DFT results

## GeTaTi [P-62m]
DFT-r2SCAN results
heat of formation: -0.52 eV atom⁻¹